Simulation summary

[HSE06@PBE] LiSiNO (Pca21), neutral Li-on-Si antisite, 32-atom cell: calculated maximum gap around the Fermi energy = 4.863 eV, calculated occupied-unoccupied gap = 1.120 eV, total spin moment per cell = 3 Bohr magnetons, highest spin moment of any atom = 0.376 Bohr magnetons